Calculated properties

gas-phase dissociative electron attachment e⁻ + ZrCp(NH2)3 → ZrCp(NH2)2 + NH2⁻ by ωB97M-V//ωB97X-D3(BJ) (remark: not checked against measurements) -> thermochemical threshold at 0 K 3.35 eV
tetragonal O3PbTi (No. 99), nitrogen-on-oxygen substitution (NO), 2c site, 2-fold coordinated by titanium, average site–Ti distance 1.97 Å by r2SCAN with HSE06 band edges (remark: this method missed its lab check on levels) -> zero-phonon transition energy for electron capture by the q = 0 defect 2.41 eV, reorganization energy for electron capture by the q = 0 defect 0.96 eV, avg. phonon energy (e⁻ capture at q = 0) 55 meV, S (Huang–Rhys, lower bound) for e⁻ capture at q = 0 17.5, classical activation energy for non-radiative electron capture by a centre of charge 0 0.55 eV, free-to-bound emission linewidth at room temperature (electron capture in charge state 0) 0.61 eV
fluorite-type CoSi2 (No. 225), boron-on-silicon substitution (BSi) by r2SCAN meta-GGA (remark: not checked against measurements) -> lowest eigenvalue of the elastic dipole tensor (positive for lattice expansion) -10.3 eV, middle principal value of the elastic dipole tensor Pij (positive = expands the crystal) -4.9 eV, elastic dipole tensor, max. principal value (> 0 for expansion) -4.9 eV
H-saturated Si(001)-(2×1) surface, reaction GeH3(g) + H* → GeH4(g) (abstraction by a radical) at a surface Si atom, 2.36 nm² surface cell by HSE06-D3(BJ)//r2SCAN+rVV10 with a ωB97M-V cluster correction (remark: r2SCAN+rVV10 missed its lab check on barriers; a barrierless path may exist) -> E(TS) − E(adsorbed reactants) 0.23 eV, ETS relative to the separated reactants -0.09 eV, Ea,rev (from adsorbed products) 0.31 eV, effective activation barrier E_eff (maximum height of any state above any preceding state, desorption included) 0.23 eV
the gas-phase dissociative electron attachment e⁻ + SO2F → SO2⁻ + F by CCSD(T)//ωB97X-D3(BJ) (remark: not checked against measurements) -> thermochemical threshold at 0 K 0.60 eV
anosovite-type N5Ta3, arsenic at an interstitial site (As_i) by r2SCAN with HSE06 band edges (remark: a lower state may be missing; such peaks were too low in GaN) -> PL band maximum ħω_max for radiative capture of a VBM hole in charge state +1 0.70 eV
monoclinic HfO2 (No. 14), lutetium–carbon defect pair (LuHf–CO), defect charge 0, O site with CN = 3, C1 point symmetry by PBEsol at r2SCAN's lattice -> bond length r(C–O) in the defect centre 1.457 Å
AlN(0001), with NH2 on three in four of the top Al atoms and NH3 on the rest, etch step *Al + *NH2 + HF(g) + H2O(g) → *Al-F + H2O(g) + NH3(g) (HF turning NH2 into NH3, with H2O as the proton's relay), 1.00 nm² cell by r2SCAN+rVV10 (remark: not checked against measurements; includes a rearrangement after desorption; the polar slab has an unscreened field) -> ΔE_overall (maximum of later-state minus earlier-state energy, incl. desorption) 1.57 eV
CH2C(C)CH_ads on ruthenium (0001) by rev-vdW-DF2 (remark: this method missed its lab check) -> formation energy referenced to gas-phase CH4 and H2 3.92 eV
reaction 2 RuAl(s) + Ru(dmbd)(CO)3(g) → Al2O3(s) + 3 Ru(s) + 13/2 C(s) + 5/2 CH4(g), dmbd: 2,3-dimethylbutadiene by r2SCAN+rVV10//rev-vdW-DF2 (remark: this method missed its lab check, putting depositions too far uphill) -> ΔE_rxn (electronic) -11.71 eV, ΔG at 200 °C with each gas at 1 bar -11.82 eV, ΔG at 300 °C with each gas at 1 bar -11.82 eV, ΔG at 400 °C with each gas at 1 bar -11.81 eV
polar orthorhombic (space group No. 29) ZrO2 co-substituted with Gd (3.12% of cation sites) and Ga (3.12% of cation sites) plus compensating O-site vacancies (1.56% of O sites), zero external stress, single Zr30GdGaO63 SQS cell, lowest-lying free (unconstrained) switching path found, 32-f.u. cell by r2SCAN meta-GGA (remark: not checked against measurements; its saddle is one of uniform reversal) -> activation barrier for ferroelectric switching 20.7 meV per formula unit
oxygen interstitial defect in amorphous In-Ga-Zn oxide of metal composition In:Ga:Zn = 2:1:3, at a site where it rests at charge 0 as a peroxide ion, with O bonded to In at 2.15 Å, In at 2.27 Å, and O bonded to Zn at 1.93 Å, Zn at 2.07 Å, Fermi level at the conduction band minimum, against ½O2 by r2SCAN meta-GGA (remark: a learned potential made the glass; not checked against measurements, and a related check on crystals missed; a single hole may be bound too weakly; one site in one model) -> defect formation energy E^f[X^q] for q = -1 0.19 eV
low-density amorphous InGaZnO4 (5.53 g/cm³), In atom (bonded to 5 O; to 6 O without the defect; 2.52 Å from the defect) at an O vacancy (charge 0; the missing O was bonded to 4 In; nearest metals In at 2.0 Å, In at 2.1 Å, In at 2.5 Å, In at 2.5 Å and Ga at 3.5 Å) by r2SCAN meta-GGA (remark: such values missed their lab check, which had only other elements; a learned potential made the glass) -> quadrupole coupling constant C_Q of ¹¹⁵In 240 MHz, quadrupole asymmetry parameter η 0.71
oxygen interstitial defect in amorphous In-Ga-Zn oxide of metal composition In:Ga:Zn = 1:3:2, charge 0, as a peroxide ion, with O bonded to Ga at 1.87 Å, Zn at 2.07 Å, and O bonded to In at 2.19 Å, In at 2.25 Å by r2SCAN meta-GGA (remark: a learned potential made the glass) -> bond distance R_O–O 1.488 Å, ω_max of the defect (harmonic, host fixed) 826 cm⁻¹, average partial charge of that oxygen from Bader analysis -0.70 e
symmetric [1-210] tilt GB on the (30-34) plane in hcp Ti by RPBE (remark: the same calculation in r2SCAN missed its lab check) -> specific grain boundary energy 0.620 J/m^2
Pca2₁ Hf0.5Zr0.5O2 with La on 12.5% and Ta on 12.5% of the cation sites, zero external stress, single Hf12Zr12La4Ta4O64 SQS cell, concerted ferroelectric switching via tetragonal geometry by HSE06 on r2SCAN+rVV10 geometries (remark: the polar phase is strongly distorted) -> calculated energy band gap (at the transition state) 5.3 eV